DFT results

Compound & Space group & System & Functional & Result \\
\hline
C$_{5}$Si$_{4}$Sn & No. 160 & at 9 gigapascals & PET-MAD-S 1.6 (machine-learned potential) & lowest optical phonon at the zone centre (negative if imaginary) 99.95 cm⁻¹ \\
B$_{2}$C$_{3}$Hf$_{2}$Ti$_{3}$ & No. 8 & under biaxial strain of -0.5% in the (010) plane & GGA-PBE & longest distance from C to its first shell of neighbours 2.326 Å; strain normal to the (010) plane 0.207 % \\